formula & case & theory & minimum Wiberg bond order between Ge and a carboxyl O of the ligand & highest WBI among the bonds from Ge to the ligand's carboxyl O atoms & minimum Ge–OH Wiberg bond order & WBI_max(Ge–OH) & lowest Ge–H2O bond order (Wiberg) & largest Ge–water Wiberg bond order \\
\hline
aqueous-phase [Ge(C$_{2}$O$_{4}$)(OH)$_{2}$(H$_{2}$O)$_{2}$] & octahedral, singlet, ligand bound by 2 carboxyl O; ligand, in any protonation state: oxalate & ωB97M-V/SMD//B3LYP-D4 with no outer waters & 0.49 & 0.50 & 0.71 & 0.72 & 0.34 & 0.37 \\